First-principles data

At the HSE06 level, a Zn_Al-V_N pair in wurtzite aluminum nitride [P63mc] (μ_tot(q = 0) = 0 μB, μ_tot(q = -1) = 1 μB) shows a transition level above valence band (0/-1) of 4.87 eV and a transition level below conduction band (0/-1) of 0.72 eV.
According to DD-r²SCAN, a Sn_Ga-N_i pair in wurtzite gallium nitride (charge-state-specific ground-state geometry) (remark: the pair may not be bound; not checked against measurements) has a transition level above valence band (+1/0) of 2.03 eV, a pressure coefficient of the transition level's height above the valence band (+1/0) of -17 meV/GPa and a pressure coefficient of the transition level's depth below the conduction band (+1/0) of 54 meV/GPa.